DFT results

compound; symmetry; case; functional; calculated band gap [eV]
Li3MgRe2Pd18; I4mm; -; HSE06; 0.0
ordered Mg0.25Cd0.25Hg0.5Se; P3m1; -2% biaxial strain in the (0001) plane; r²SCANh; 0.6
InAg2ScS4; P2/m; -; r²SCAN; 1.3
Mg3HgZn2S6; P1; P1 order with 50% unlike pairs; TASK; 3.4
InScAl2N4; P3m1; on the lattice of InGaAl2N4; HSE03; 2.6
Sr2CaGa2P4; P1; +1% uniaxial strain along [100]; GLLB-SC; 2.3
C2H5AsO2; P1; at 4 GPa; rVV10; 3.7
Pd3Pt2Fe3; P-4m2; +1.5% biaxial strain in the (001) plane; PBEsol; 0.0
In8Cu; I4/mmm; at 2 GPa; PBEsol; 0.0
magnesium zirconium trioxide (MgZrO3); R-3; -; HSE12s; 6.6
LaNiO2; P4/mmm; at 15 GPa; HSEsol; 0.0
C4H12Br4FeN; F-43m; -; DD-RSH-CAM; 6.0
Zn2Rh4TiMg; P4/mmm; +3.6% shear strain between [100] and [001]; r²SCAN; 0.0
CsLaSTe; R3m; -1.2% biaxial strain in the (0001) plane; PBEsol; 1.4
PbCdF6; R-3; -; MN15-L; 2.8
NpRh2Ge2; I4/mmm; -; PBEsol+SOC; 0.0
C6H2F4O2; P21/c; at 0.5 GPa; r²SCANh; 4.1
Cu2AgPTe4; Ama2; -; HSE06; 0.0
cubic Mn7LaO12; -; at 4 GPa; HSE06; 0.0
Cd2Ca6N; Fm-3m; -0.5% biaxial strain in the (111) plane; PBEsol; 0.0
PtSnS4; P3m1; -2% biaxial strain in the (0001) plane; B3LYP; 2.0
C14H8S2; P21/c; at 8 GPa; GW (G0W0 from PBEsol); 3.0
C4H6N2Se3; P2_1/c; on the lattice of C4H6N2S3; HSE12; 3.4
ordered Cs3Ta0.5Nb0.5Po4; P-43m; -; HSE06; 1.8